Computed values

- Hf₂C [R3̄m, rhombohedral]: DFT (PBEsol) bulk modulus 148 GPa
- Zr3PtCu2Al3 [P-62m]: DFT-LDA energy of formation -0.69 eV/atom
- LiNbRhTl [F4̄3m, cubic]: r2SCAN meta-GGA energy of formation -0.22 eV/atom
- Mo₂RhCo [Pmmm, orthorhombic], +3.6% uniaxial strain along [001], other dimensions held: HSE06 hybrid DFT lowest optical phonon at the zone centre (negative if imaginary) 133.0 cm⁻¹
- Fe₂Ni₄MgHgN₂ [I4/mmm, tetragonal]: MACE-MPA-0 (machine-learned potential) volume 11.6 Å³/atom
- Zr₂PtPdGe₂ [P6̄m2, hexagonal]: HISS+SOC calculated band gap 0.00 eV
- CsRbV₂P₄ [F4̄3m, cubic]: PET-MAD-S 1.6 (machine-learned potential) longitudinal speed of sound in a polycrystal 4.194 km/s, transverse speed of sound in a polycrystal 0.754 km/s, elastic Debye temperature 80.63 K
- Sn₂GeC₉ [P3m1, trigonal]: DFT (PBEsol) energy of formation 0.91 eV/atom
- cotunnite-type calcium dihydride: r2SCAN meta-GGA calculated band gap 3.50 eV
- Ca₄PSbBr₂ [P2/m, monoclinic]: r2SCAN meta-GGA (remark: doubtful) mean electron mass 0.48 m_e
- Sr2CrO2Cl2 [I4/mmm]: SevenNet-l3i5 (machine-learned potential) (remark: not the ground state) shear modulus (Hill average) 31.26 GPa, Young's modulus (Hill average) 80.34 GPa, elastic constant C11 158.6 GPa, elastic constant C12 75.37 GPa, elastic constant C13 32.25 GPa, elastic constant C33 57.69 GPa
- K₄Pb₂Bi₃Sb [Cm, monoclinic]: PET-MAD-S 1.6 (machine-learned potential) transverse speed of sound in a polycrystal 1.100 km/s, elastic Debye temperature 103.4 K